Relaxed structures from a DFT study of the etch step (*Ge)2(*GeH)Ge(SH) + HBr(g) → (*Ge)2GeBr(SH) + *GeH2 (HBr breaking the Ge-Ge dimer bond) on Ge(100)-(2×1), with one SH and one H on each dimer, and every SH on the same side of the row

They can include metastable forms and reference structures, such as a clean host or a free molecule. Learned potentials proposed many of the starting structures, and made any amorphous part.

A slab (BrGe56H25S4), relaxed in r2SCAN+rVV10 with the first 32 atoms held:
86
Lattice="11.3135 0 0 0 11.3135 0 0 0 27.5" pbc="T T F"
H 3.677 0.849 6.008
H 9.332 0.846 6.002
H 4.809 1.98 6.006
H 10.468 1.982 6.001
H 0.847 3.673 6.001
H 6.505 3.678 6.008
H 1.982 4.81 6.002
H 7.637 4.81 6.006
H 3.674 6.501 6
H 9.333 6.506 6.008
H 4.812 7.637 6.001
H 10.465 7.64 6.005
H 0.85 9.334 6.009
H 6.503 9.33 6.001
H 1.98 10.467 6.006
H 7.641 10.466 6
Ge 2.828 0 6.938
Ge 8.485 0 6.938
Ge 0 2.828 6.938
Ge 5.657 2.828 6.938
Ge 2.828 5.657 6.938
Ge 8.485 5.657 6.938
Ge 0 8.485 6.938
Ge 5.657 8.485 6.938
Ge 1.414 1.414 8.353
Ge 7.071 1.414 8.353
Ge 4.243 4.243 8.353
Ge 9.899 4.243 8.353
Ge 1.414 7.071 8.353
Ge 7.071 7.071 8.353
Ge 4.243 9.899 8.353
Ge 9.899 9.899 8.353
Ge 11.289 0.023 9.761
Ge 8.507 2.807 9.756
Ge 2.808 2.851 9.761
Ge 0.021 5.636 9.757
Ge 5.635 5.677 9.762
Ge 2.848 8.465 9.756
Ge 8.464 8.508 9.761
Ge 5.678 11.292 9.756
Ge 4.247 1.415 11.087
Ge 7.076 4.241 11.086
Ge 9.903 7.072 11.086
Ge 1.414 9.899 11.084
Ge 9.895 1.418 11.255
Ge 1.411 4.244 11.253
Ge 4.237 7.072 11.25
Ge 7.068 9.903 11.252
Ge 8.495 5.651 12.449
Ge 2.835 11.308 12.447
Ge 5.676 2.815 12.455
Ge 0.012 8.477 12.451
Ge 8.476 0.008 12.714
Ge 11.306 2.837 12.714
Ge 2.818 5.664 12.712
Ge 5.646 8.492 12.705
Ge 1.489 1.335 13.987
Ge 6.993 1.489 14.04
Ge 4.332 4.173 13.978
Ge 9.821 4.328 14.022
Ge 7.141 6.995 13.979
Ge 1.333 7.15 14.029
Ge 9.977 9.824 13.98
Ge 4.159 9.978 14.011
Ge 3.372 2.299 15.227
Ge 9.002 7.97 15.243
Ge 5.135 0.503 15.292
Ge 7.979 3.345 15.296
Ge 6.208 5.12 15.255
Ge 10.778 6.19 15.289
Ge 2.304 9.012 15.282
Ge 0.527 10.787 15.252
H 5.474 0.109 16.731
H 8.349 3.011 16.745
H 11.136 5.83 16.739
H 2.669 8.658 16.731
H 3.319 4.199 17.187
S 11.305 0.252 17.281
S 2.713 2.998 17.298
S 5.662 5.862 17.312
S 8.417 8.775 17.25
H 7.758 7.659 17.63
H 10.745 10.415 17.704
H 5.893 4.68 17.93
H 4.475 2.465 18.288
Br 5.819 2.284 18.891

A slab (BrGe56H25S4), relaxed in r2SCAN+rVV10 with the first 32 atoms held:
86
Lattice="11.3135 0 0 0 11.3135 0 0 0 27.5" pbc="T T F"
H 3.677 0.849 6.008
H 9.332 0.846 6.002
H 4.809 1.98 6.006
H 10.468 1.982 6.001
H 0.847 3.673 6.001
H 6.505 3.678 6.008
H 1.982 4.81 6.002
H 7.637 4.81 6.006
H 3.674 6.501 6
H 9.333 6.506 6.008
H 4.812 7.637 6.001
H 10.465 7.64 6.005
H 0.85 9.334 6.009
H 6.503 9.33 6.001
H 1.98 10.467 6.006
H 7.641 10.466 6
Ge 2.828 0 6.938
Ge 8.485 0 6.938
Ge 0 2.828 6.938
Ge 5.657 2.828 6.938
Ge 2.828 5.657 6.938
Ge 8.485 5.657 6.938
Ge 0 8.485 6.938
Ge 5.657 8.485 6.938
Ge 1.414 1.414 8.353
Ge 7.071 1.414 8.353
Ge 4.243 4.243 8.353
Ge 9.899 4.243 8.353
Ge 1.414 7.071 8.353
Ge 7.071 7.071 8.353
Ge 4.243 9.899 8.353
Ge 9.899 9.899 8.353
Ge 11.289 0.023 9.761
Ge 8.508 2.806 9.756
Ge 2.808 2.85 9.762
Ge 0.022 5.635 9.756
Ge 5.635 5.677 9.761
Ge 2.848 8.465 9.756
Ge 8.463 8.509 9.761
Ge 5.678 11.292 9.756
Ge 4.247 1.414 11.088
Ge 7.074 4.239 11.086
Ge 9.904 7.073 11.083
Ge 1.414 9.9 11.086
Ge 4.237 7.071 11.25
Ge 9.895 1.417 11.257
Ge 1.41 4.243 11.253
Ge 7.069 9.905 11.254
Ge 8.497 5.65 12.443
Ge 2.833 11.31 12.448
Ge 5.676 2.813 12.457
Ge 0.011 8.478 12.453
Ge 8.475 0.012 12.718
Ge 11.305 2.836 12.716
Ge 2.819 5.662 12.711
Ge 5.645 8.491 12.704
Ge 1.492 1.338 13.992
Ge 6.992 1.492 14.049
Ge 4.33 4.169 13.978
Ge 9.815 4.326 14.02
Ge 7.148 6.995 13.972
Ge 1.333 7.148 14.026
Ge 9.976 9.826 13.983
Ge 4.16 9.981 14.01
Ge 3.37 2.304 15.242
Ge 6.202 5.127 15.25
Ge 9.008 7.964 15.241
Ge 5.131 0.505 15.296
Ge 7.974 3.351 15.306
Ge 10.781 6.184 15.286
Ge 2.302 9.014 15.277
Ge 0.525 10.791 15.255
H 5.469 0.097 16.731
H 8.375 3.017 16.744
H 11.138 5.825 16.736
H 2.67 8.654 16.726
H 5.171 6.971 16.919
H 3.385 4.166 17.226
S 11.296 0.245 17.285
S 2.708 2.999 17.302
S 5.636 5.779 17.343
S 8.419 8.747 17.259
H 7.857 7.59 17.668
H 10.709 10.414 17.689
H 4.59 2.486 18.274
Br 5.966 2.354 18.76

A slab (BrGe56H25S4), relaxed in r2SCAN+rVV10 with the first 32 atoms held:
86
Lattice="11.3135 0 0 0 11.3135 0 0 0 27.5" pbc="T T F"
H 3.677 0.849 6.008
H 9.332 0.846 6.002
H 4.809 1.98 6.006
H 10.468 1.982 6.001
H 0.847 3.673 6.001
H 6.505 3.678 6.008
H 1.982 4.81 6.002
H 7.637 4.81 6.006
H 3.674 6.501 6
H 9.333 6.506 6.008
H 4.812 7.637 6.001
H 10.465 7.64 6.005
H 0.85 9.334 6.009
H 6.503 9.33 6.001
H 1.98 10.467 6.006
H 7.641 10.466 6
Ge 2.828 0 6.938
Ge 8.485 0 6.938
Ge 0 2.828 6.938
Ge 5.657 2.828 6.938
Ge 2.828 5.657 6.938
Ge 8.485 5.657 6.938
Ge 0 8.485 6.938
Ge 5.657 8.485 6.938
Ge 1.414 1.414 8.353
Ge 7.071 1.414 8.353
Ge 4.243 4.243 8.353
Ge 9.899 4.243 8.353
Ge 1.414 7.071 8.353
Ge 7.071 7.071 8.353
Ge 4.243 9.899 8.353
Ge 9.899 9.899 8.353
Ge 11.292 0.021 9.762
Ge 2.808 2.849 9.76
Ge 8.508 2.806 9.758
Ge 0.023 5.634 9.757
Ge 5.635 5.677 9.761
Ge 2.848 8.466 9.758
Ge 8.462 8.51 9.758
Ge 5.675 11.294 9.758
Ge 4.242 1.413 11.093
Ge 7.071 4.237 11.087
Ge 9.902 7.074 11.08
Ge 1.417 9.902 11.092
Ge 9.897 1.414 11.255
Ge 1.414 4.241 11.252
Ge 4.239 7.073 11.25
Ge 7.068 9.903 11.251
Ge 8.493 5.654 12.44
Ge 5.67 2.815 12.459
Ge 0.009 8.476 12.451
Ge 2.832 11.31 12.464
Ge 8.474 0.007 12.715
Ge 11.31 2.831 12.713
Ge 2.824 5.66 12.708
Ge 5.647 8.494 12.708
Ge 1.493 1.344 14.011
Ge 6.989 1.484 14.038
Ge 4.316 4.161 13.987
Ge 9.826 4.33 14.003
Ge 7.148 6.998 13.978
Ge 1.334 7.142 14.018
Ge 9.968 9.816 13.984
Ge 4.172 9.988 14.025
Ge 6.211 5.108 15.229
Ge 9.012 7.95 15.247
Ge 0.528 10.77 15.245
Ge 5.13 0.525 15.31
Ge 3.358 2.31 15.276
Ge 7.983 3.35 15.265
Ge 10.79 6.176 15.283
Ge 2.31 9.002 15.27
H 5.49 0.146 16.75
H 8.341 3.045 16.723
H 11.147 5.811 16.73
H 2.656 8.647 16.726
H 4.948 6.563 17.173
S 2.654 2.949 17.3
S 8.419 8.702 17.272
S 0.02 0.087 17.356
S 5.804 5.551 17.41
H 3.718 3.755 17.513
H 7.835 7.543 17.644
H 10.889 10.181 17.725
H 9.202 0.712 18.023
Br 7.993 0.961 18.778

A slab (BrGe56H25S4), relaxed in r2SCAN+rVV10 with the first 32 atoms held:
86
Lattice="11.3135 0 0 0 11.3135 0 0 0 27.5" pbc="T T F"
H 3.677 0.849 6.008
H 9.332 0.846 6.002
H 4.809 1.98 6.006
H 10.468 1.982 6.001
H 0.847 3.673 6.001
H 6.505 3.678 6.008
H 1.982 4.81 6.002
H 7.637 4.81 6.006
H 3.674 6.501 6
H 9.333 6.506 6.008
H 4.812 7.637 6.001
H 10.465 7.64 6.005
H 0.85 9.334 6.009
H 6.503 9.33 6.001
H 1.98 10.467 6.006
H 7.641 10.466 6
Ge 2.828 0 6.938
Ge 8.485 0 6.938
Ge 0 2.828 6.938
Ge 5.657 2.828 6.938
Ge 2.828 5.657 6.938
Ge 8.485 5.657 6.938
Ge 0 8.485 6.938
Ge 5.657 8.485 6.938
Ge 1.414 1.414 8.353
Ge 7.071 1.414 8.353
Ge 4.243 4.243 8.353
Ge 9.899 4.243 8.353
Ge 1.414 7.071 8.353
Ge 7.071 7.071 8.353
Ge 4.243 9.899 8.353
Ge 9.899 9.899 8.353
Ge 11.292 0.023 9.761
Ge 8.507 2.807 9.757
Ge 2.805 2.851 9.76
Ge 0.021 5.635 9.757
Ge 5.636 5.679 9.761
Ge 2.848 8.466 9.757
Ge 8.463 8.506 9.76
Ge 5.677 11.292 9.756
Ge 4.242 1.411 11.083
Ge 7.076 4.243 11.087
Ge 9.902 7.07 11.087
Ge 1.417 9.901 11.088
Ge 9.897 1.417 11.255
Ge 1.411 4.244 11.253
Ge 4.24 7.075 11.251
Ge 7.067 9.899 11.251
Ge 5.663 2.82 12.444
Ge 0.008 8.48 12.449
Ge 8.495 5.651 12.456
Ge 2.838 11.307 12.456
Ge 8.477 0.002 12.707
Ge 11.31 2.832 12.715
Ge 2.821 5.667 12.706
Ge 5.647 8.493 12.714
Ge 1.494 1.336 13.992
Ge 6.978 1.479 14.011
Ge 4.313 4.163 13.976
Ge 9.834 4.33 14.026
Ge 7.151 7.001 13.992
Ge 1.336 7.154 14.017
Ge 9.973 9.821 13.985
Ge 4.164 9.984 14.029
Ge 6.195 5.113 15.233
Ge 5.12 0.535 15.295
Ge 3.344 2.318 15.26
Ge 7.963 3.34 15.252
Ge 10.804 6.185 15.294
Ge 9.022 7.956 15.259
Ge 2.295 9.018 15.281
Ge 0.515 10.796 15.257
H 5.5 0.174 16.737
H 8.296 2.962 16.712
H 11.183 5.83 16.736
H 2.655 8.651 16.731
H 4.832 6.522 17.122
S 11.255 0.236 17.284
S 2.628 2.964 17.277
S 8.456 8.731 17.286
S 5.732 5.559 17.398
H 3.687 3.778 17.486
H 10.571 10.437 17.621
H 8.082 7.529 17.771
H 8.983 4.018 18.185
Br 9.333 5.005 19.152

A slab (BrGe56H25S4), relaxed in r2SCAN+rVV10 with the first 32 atoms held:
86
Lattice="11.3135 0 0 0 11.3135 0 0 0 27.5" pbc="T T F"
H 3.677 0.849 6.008
H 9.332 0.846 6.002
H 4.809 1.98 6.006
H 10.468 1.982 6.001
H 0.847 3.673 6.001
H 6.505 3.678 6.008
H 1.982 4.81 6.002
H 7.637 4.81 6.006
H 3.674 6.501 6
H 9.333 6.506 6.008
H 4.812 7.637 6.001
H 10.465 7.64 6.005
H 0.85 9.334 6.009
H 6.503 9.33 6.001
H 1.98 10.467 6.006
H 7.641 10.466 6
Ge 2.828 0 6.938
Ge 8.485 0 6.938
Ge 0 2.828 6.938
Ge 5.657 2.828 6.938
Ge 2.828 5.657 6.938
Ge 8.485 5.657 6.938
Ge 0 8.485 6.938
Ge 5.657 8.485 6.938
Ge 1.414 1.414 8.353
Ge 7.071 1.414 8.353
Ge 4.243 4.243 8.353
Ge 9.899 4.243 8.353
Ge 1.414 7.071 8.353
Ge 7.071 7.071 8.353
Ge 4.243 9.899 8.353
Ge 9.899 9.899 8.353
Ge 0.007 5.643 9.748
Ge 11.289 0.025 9.766
Ge 2.837 2.841 9.758
Ge 8.516 2.799 9.759
Ge 5.629 5.685 9.766
Ge 2.843 8.473 9.761
Ge 8.471 8.478 9.759
Ge 5.669 11.305 9.752
Ge 4.279 1.434 11.134
Ge 7.076 4.24 11.078
Ge 9.88 7.035 11.128
Ge 1.412 9.907 11.1
Ge 1.429 4.257 11.187
Ge 7.052 9.88 11.194
Ge 9.898 1.415 11.27
Ge 4.232 7.083 11.259
Ge 2.837 0.016 12.466
Ge 5.723 2.858 12.518
Ge 8.461 5.593 12.516
Ge 11.302 8.475 12.455
Ge 0.042 2.886 12.655
Ge 2.778 5.679 12.682
Ge 5.637 8.526 12.699
Ge 8.425 11.274 12.653
Ge 1.48 1.379 13.981
Ge 7.014 1.433 14.041
Ge 4.242 4.163 13.957
Ge 9.887 4.305 14.036
Ge 7.156 7.049 13.978
Ge 1.315 7.165 14.033
Ge 9.934 9.825 13.961
Ge 4.149 10 14.043
H 9.956 1.368 14.949
Ge 8.88 2.441 15.236
Ge 0.487 10.81 15.193
Ge 5.129 0.534 15.319
Ge 3.347 2.305 15.281
Ge 5.647 5.645 15.288
Ge 10.782 6.192 15.313
Ge 9.01 7.976 15.284
Ge 2.244 9.067 15.264
S 4.482 7.087 16.518
H 5.481 0.18 16.769
H 8.819 2.514 16.757
H 11.151 5.833 16.759
H 2.426 8.852 16.77
H 3.548 6.194 16.902
Br 6.713 4.38 16.978
H 10.316 0.598 17.189
S 2.739 2.986 17.329
S 8.357 8.655 17.313
S 0.084 11.133 17.372
H 7.538 7.602 17.507
H 3.965 3.477 17.605

A slab (BrGe56H25S4), relaxed in r2SCAN+rVV10 with the first 32 atoms held:
86
Lattice="11.3135 0 0 0 11.3135 0 0 0 27.5" pbc="T T F"
H 3.677 0.849 6.008
H 9.332 0.846 6.002
H 4.809 1.98 6.006
H 10.468 1.982 6.001
H 0.847 3.673 6.001
H 6.505 3.678 6.008
H 1.982 4.81 6.002
H 7.637 4.81 6.006
H 3.674 6.501 6
H 9.333 6.506 6.008
H 4.812 7.637 6.001
H 10.465 7.64 6.005
H 0.85 9.334 6.009
H 6.503 9.33 6.001
H 1.98 10.467 6.006
H 7.641 10.466 6
Ge 2.828 0 6.938
Ge 8.485 0 6.938
Ge 0 2.828 6.938
Ge 5.657 2.828 6.938
Ge 2.828 5.657 6.938
Ge 8.485 5.657 6.938
Ge 0 8.485 6.938
Ge 5.657 8.485 6.938
Ge 1.414 1.414 8.353
Ge 7.071 1.414 8.353
Ge 4.243 4.243 8.353
Ge 9.899 4.243 8.353
Ge 1.414 7.071 8.353
Ge 7.071 7.071 8.353
Ge 4.243 9.899 8.353
Ge 9.899 9.899 8.353
Ge 11.288 0.026 9.767
Ge 2.836 2.84 9.759
Ge 8.517 2.798 9.759
Ge 0.006 5.643 9.752
Ge 5.629 5.685 9.765
Ge 2.843 8.473 9.761
Ge 8.471 8.478 9.759
Ge 5.668 11.305 9.753
Ge 4.278 1.433 11.136
Ge 7.077 4.241 11.075
Ge 9.88 7.037 11.133
Ge 1.413 9.908 11.101
Ge 1.428 4.253 11.19
Ge 7.052 9.879 11.192
Ge 9.897 1.414 11.272
Ge 4.232 7.083 11.258
Ge 2.838 0.012 12.473
Ge 5.727 2.856 12.514
Ge 8.457 5.594 12.519
Ge 11.305 8.478 12.458
Ge 0.037 2.886 12.661
Ge 2.78 5.676 12.68
Ge 5.638 8.526 12.697
Ge 8.419 11.275 12.652
Ge 1.481 1.377 13.985
Ge 7.016 1.437 14.041
Ge 4.251 4.164 13.951
Ge 9.871 4.296 14.042
Ge 7.148 7.048 13.983
Ge 1.323 7.165 14.031
Ge 9.938 9.837 13.96
Ge 4.149 9.994 14.049
H 9.958 1.363 14.894
Ge 8.891 2.419 15.241
Ge 0.492 10.817 15.207
Ge 5.133 0.532 15.314
Ge 3.354 2.309 15.274
Ge 5.645 5.643 15.299
Ge 10.79 6.182 15.302
Ge 9.024 7.969 15.263
Ge 2.242 9.062 15.271
S 4.447 7.035 16.553
H 5.489 0.177 16.763
H 8.842 2.478 16.758
H 11.152 5.84 16.755
H 2.426 8.844 16.776
H 3.515 6.113 16.87
Br 6.755 4.385 16.968
S 0.048 0.099 17.324
S 2.731 3.023 17.309
S 8.418 8.68 17.302
H 3.969 3.455 17.626
H 7.936 7.484 17.693
H 10.89 10.199 17.67

A slab (BrGe56H25S4), relaxed in r2SCAN+rVV10 with the first 32 atoms held:
86
Lattice="11.3135 0 0 0 11.3135 0 0 0 27.5" pbc="T T F"
H 3.677 0.849 6.008
H 9.332 0.846 6.002
H 4.809 1.98 6.006
H 10.468 1.982 6.001
H 0.847 3.673 6.001
H 6.505 3.678 6.008
H 1.982 4.81 6.002
H 7.637 4.81 6.006
H 3.674 6.502 6
H 9.333 6.506 6.008
H 4.812 7.638 6.001
H 10.465 7.64 6.005
H 0.85 9.334 6.009
H 6.503 9.33 6.001
H 1.98 10.467 6.006
H 7.641 10.466 6
Ge 2.828 0 6.938
Ge 8.485 0 6.938
Ge 0 2.828 6.938
Ge 5.657 2.828 6.938
Ge 2.828 5.657 6.938
Ge 8.485 5.657 6.938
Ge 0 8.485 6.938
Ge 5.657 8.485 6.938
Ge 1.414 1.414 8.353
Ge 7.071 1.414 8.353
Ge 4.243 4.243 8.353
Ge 9.899 4.243 8.353
Ge 1.414 7.071 8.353
Ge 7.071 7.071 8.353
Ge 4.243 9.899 8.353
Ge 9.899 9.899 8.353
Ge 11.288 0.025 9.767
Ge 2.835 2.842 9.759
Ge 8.516 2.798 9.759
Ge 0.01 5.643 9.754
Ge 5.628 5.685 9.765
Ge 2.842 8.471 9.76
Ge 8.473 8.477 9.758
Ge 5.667 11.308 9.75
Ge 4.275 1.434 11.133
Ge 7.074 4.239 11.075
Ge 9.882 7.036 11.134
Ge 1.41 9.904 11.099
Ge 1.434 4.257 11.196
Ge 7.055 9.885 11.185
Ge 9.899 1.416 11.271
Ge 4.229 7.081 11.258
Ge 2.836 0.01 12.463
Ge 5.723 2.854 12.515
Ge 8.455 5.592 12.515
Ge 11.306 8.476 12.464
Ge 0.038 2.889 12.659
Ge 2.789 5.673 12.697
Ge 5.634 8.536 12.68
Ge 8.421 11.277 12.65
Ge 1.483 1.376 13.973
Ge 7.013 1.436 14.038
Ge 4.268 4.161 13.975
Ge 9.869 4.295 14.041
Ge 7.145 7.069 13.954
Ge 1.322 7.164 14.043
Ge 9.939 9.841 13.964
Ge 4.149 9.994 14.037
H 9.949 1.357 14.89
Ge 8.887 2.418 15.239
Ge 0.495 10.823 15.204
Ge 5.127 0.531 15.309
Ge 3.345 2.303 15.276
Ge 5.672 5.664 15.294
Ge 10.783 6.18 15.307
Ge 9.02 7.965 15.252
Ge 2.247 9.069 15.27
S 4.25 6.839 16.537
H 5.483 0.167 16.758
H 8.827 2.466 16.755
H 11.124 5.845 16.765
H 2.458 8.876 16.775
H 5.16 7.762 16.91
Br 6.941 4.581 16.968
S 0.046 0.101 17.322
S 2.65 2.969 17.297
S 8.383 8.632 17.306
H 3.761 3.687 17.553
H 10.782 10.236 17.629
H 8.135 7.379 17.736
